{"compound": "Li3AgLu4Te8", "space_group": "P-3m1", "method": "PET-MAD-S 1.6 (machine-learned potential)", "atomic volume [A^3/atom]": 27.5}
{"compound": "Sc4PdZnAl2", "space_group": "R-3m", "system": "neutral Zn vacancy, 32-atom cell", "method": "r2SCAN+D3(BJ)", "density of electronic states g(E) within roughly 0.4 eV on either side of the Fermi level [states/eV per atom]": 0.622}
{"compound": "BaGa4Al3", "space_group": "P4/mmm", "system": "Hg substituting for Al (Hg_Al) (8-fold site), 1 in 12", "method": "TM", "density of electronic states g(E) within roughly 0.4 eV on either side of the Fermi level [states/eV per atom]": 0.300}
{"compound": "ordered Ge0.6Si0.4", "space_group": "C2/c", "experiment": "Ge0.6Si0.4 (alloy, amorphous): optical gap = 1.53 eV (film, hydrogenated (about 10 at.% H), E04 gap (absorption 10^4 cm-1), photothermal deflection spectroscopy)", "method": "HSE06 hybrid DFT", "calculated largest energy gap near the Fermi level [eV]": 0.987, "calculated electronic gap between occupied and empty levels [eV]": 0.987}
{"compound": "Ba2Sr8Mg (100)", "space_group": "C2/m", "system": "8.3 Å film", "method": "PET-OMat-S (machine-learned potential)", "surface energy [J m⁻²]": 0.30}
{"compound": "ordered LaTe0.5Se0.25S0.25", "space_group": "P2/m", "system": "P substituting for Se (P_Se), 1 in 4", "method": "r2SCAN+D3(BJ)", "remark": "doubtful: the average over energy may be far from the value at the Fermi level itself, and can even change the other way", "density of electronic states g(E) within roughly 0.4 eV on either side of the Fermi level [states/eV per atom]": 0.465}
{"compound": "Yb7Au3", "space_group": "P6_3mc", "method": "r2SCAN meta-GGA", "remark": "doubtful: the average over energy may be far from the value at the Fermi level itself, and can even change the other way", "density of electronic states g(E) within roughly 0.4 eV on either side of the Fermi level [states/eV per atom]": 6.523}
{"compound": "Au2SnBi", "space_group": "Pmmn", "system": "(100) surface, 6.6 Å film", "method": "HSE06 hybrid DFT", "WF [eV]": 4.47}
{"compound": "BaMnF6", "space_group": "R-3m", "method": "r2SCAN meta-GGA", "remark": "doubtful", "m_e* [m0]": 2.29}
{"compound": "zinc-blende GaAs", "space_group": "F-43m", "system": "Mo substituting for Ga, 1 in 16", "method": "r2SCAN meta-GGA", "unit-cell parameter a [Å]": 5.675, "⟨d_NN⟩ (dopant site, 4-fold coordination) [Å]": 2.448, "per-atom volume change ΔV/V_0 [%]": 0.414}
{"compound": "Au6Si", "space_group": "P4/mmm", "system": "Pt substituting for Au (site 2 of 3), 1 in 24", "method": "DFT-LDA", "density of electronic states g(E) within roughly 0.4 eV on either side of the Fermi level [states/eV per atom]": 0.345}
{"compound": "PtPd5Ag4 (110)", "space_group": "P4/mmm", "system": "7.9 Å film", "method": "r2SCAN meta-GGA", "mean nearest-neighbor separation [Å]": 2.756, "film thickness t from the outermost nuclear positions [Å]": 6.097, "shortest interatomic distance [Å]": 2.689}
{"compound": "W3Mo3Cr2N8", "space_group": "P3m1", "system": "Sn substituting for Mo (site 2 of 3), 11.1% Sn", "method": "DFT (PBEsol)", "remark": "doubtful", "unit-cell parameter a [Å]": 2.811, "lattice constant c [Å]": 22.43, "⟨d_NN⟩ (dopant site, 6-fold coordination) [Å]": 2.366, "per-atom volume change ΔV/V_0 [%]": 1.675}
{"compound": "SrCa2Te3 (001)", "space_group": "Immm", "system": "20.4 Å film", "method": "vdW-DF3-opt2", "electron affinity [eV]": 3.37}
{"compound": "Ca2Mg2Cu", "space_group": "R-3m", "method": "SevenNet-0 (machine-learned potential)", "bulk modulus [GPa]": 33}
{"compound": "InGaTe3 (001)", "space_group": "P2_1/c", "system": "16.6 Å film", "method": "HSE06 hybrid DFT", "electron affinity [eV]": 4.11}
{"compound": "half-Heusler HoPdBi", "method": "PBEsol+U", "magnetic moment [μB/atom]": 1.14}
{"compound": "Zr3RhPd2Al3", "space_group": "P-62m", "method": "HSE06 hybrid DFT", "calculated energy band gap [eV]": 0.00}
{"compound": "SrCuNiP2 (100)", "space_group": "I-4m2", "system": "12.0 Å film", "method": "HSEsol", "remark": "doubtful: it includes the strain energy of another functional's geometry", "surface energy [J m⁻²]": 1.16}
{"compound": "Mo2Ru5", "space_group": "R-3m", "method": "EV93", "density of electronic states g(E) within roughly 0.2 eV on either side of the Fermi level [states/eV per atom]": 1.175}
{"compound": "ordered Hf0.2Ti0.8C", "space_group": "C2/m", "method": "r2SCAN meta-GGA", "unit-cell parameter a [Å]": 10.31, "cell parameter along the b axis [Å]": 3.113, "lattice constant c [Å]": 7.617}
{"compound": "V3Ru (110)", "space_group": "Fm-3m", "system": "6.3 Å film", "method": "mBEEF", "remark": "doubtful: it includes the strain energy of another functional's geometry", "surface energy [J m⁻²]": 2.99}
{"compound": "SbGaS2Te", "space_group": "Cc", "system": "Se substituting for Te (Se_Te), 1 in 6", "method": "DFT (PBEsol)", "calculated largest energy gap near the Fermi level [eV]": 1.126, "calculated electronic gap between occupied and empty levels [eV]": 1.126}
{"compound": "half-Heusler TiPtGe", "space_group": "F-43m", "system": "Pd substituting for Ti (Pd_Ti), 1 in 8", "method": "DD-RSH-CAM", "calculated largest energy gap near the Fermi level [eV]": 0.719}